| compound | space group | measured | theory | magnetic moment [μB/atom] |
|---|---|---|---|---|
| RbSrNb₂O₆ | P4/mmm, no. 123 | - | r²SCAN | 0.00 |
| As₂Se₂S | C2/m, no. 12 | - | rev-vdW-DF2 | 0.00 |
| KNiO₂ | C2/c, no. 15 | - | r2SCAN+U | 0.00 |
| TlNb₂O₄N | P2₁/m, no. 11 | - | r2SCAN+rVV10 | 0.00 |
| NOI | Pnma, no. 62 | - | r2SCAN+D4 | 0.00 |
| CrAlGe | Fdd2, no. 43 | CrAlGe (TiSi2 type, Fddd): saturation moment per atom = 0.137 μB (5 K, spontaneous moment) | GGA-PBE | 0.32 |
| Mg3Ni3MnO8 | R-3m | - | r2SCAN+U | 0.20 |
| NaBaCd₄ | P6₃mc, no. 186 | - | r²SCAN | 0.00 |